First-principles data

Crystal & Space group & Method & Remark & Energy of mixing from K2PdSe2 and K2PdTe2 in the Cmc21 structure [meV/atom] \\
\hline
ordered K$_{2}$PdTe$_{1.5}$Se$_{0.5}$ & Cm, no. 8 & SCAN+rVV10 & doubtful: it includes the strain energy of another functional's geometry & 9.994 \\